Computed values

crystal  symmetry  functional  result
Sc4RhAl3  P4/mmm  DFT-r2SCAN  interband contribution to ε2 at 3 eV 13; interband contribution to ε2 at 5 eV 7.5
YTa2Ga2  I4/mmm  DFT-r2SCAN  interband contribution to ε2 at 3 eV 18; interband contribution to ε2 at 5 eV 8.6
V2CrAl  P4/mmm  DFT-r2SCAN  interband contribution to ε2 at 0.5 eV 36; interband contribution to ε2 at 0.75 eV 24; interband contribution to ε2 at 1 eV 22; interband contribution to ε2 at 1.25 eV 21; interband contribution to ε2 at 1.5 eV 20; interband contribution to ε2 at 2 eV 36
Mg2CuAu5  Pbam  DFT-r2SCAN  interband contribution to ε2 at 3 eV 8.0; interband contribution to ε2 at 5 eV 4.1
Zr3NiIr2Zn2Al  Amm2  DFT-r2SCAN  interband contribution to ε2 at 3 eV 15; interband contribution to ε2 at 5 eV 9.4
DyNiSi2  Cmcm  DFT-r2SCAN  interband contribution to ε2 at 0.5 eV 40; interband contribution to ε2 at 0.75 eV 22; interband contribution to ε2 at 1 eV 16; interband contribution to ε2 at 1.25 eV 16; interband contribution to ε2 at 1.5 eV 17; interband contribution to ε2 at 2 eV 18
SrCuAu4Ga2  R-3m  DFT-r2SCAN  interband contribution to ε2 at 0.5 eV 55; interband contribution to ε2 at 0.75 eV 31; interband contribution to ε2 at 1 eV 30; interband contribution to ε2 at 1.25 eV 24; interband contribution to ε2 at 1.5 eV 20; interband contribution to ε2 at 2 eV 17
Ti2Co  Cmcm  DFT-r2SCAN  interband contribution to ε2 at 3 eV 21; interband contribution to ε2 at 5 eV 8.9